Within r2SCAN, an O vacancy holding two H (charge +1; as two H on metals; the missing O was bonded to 1 Ga and 3 Zn; nearest metals Zn at 1.8 Å, Zn at 1.9 Å, Zn at 2.6 Å, Ga at 3.1 Å and In at 3.4 Å) in amorphous-phase InGaZnO4 (remark: not checked against measurements; a learned potential made the glass; the structure isn't a minimum in HSE06; this form is never the stable one in HSE06) is found to have a standard deviation of the whole ESR pattern from In, Ga and H hyperfine splittings of 16.0 mT, a standard deviation of the whole ESR pattern from In, Ga and H hyperfine splittings (without the nucleus that adds most) of 9.5 mT and a participation ratio of the spin (as a share of a cell of about 170 atoms) of 0.054.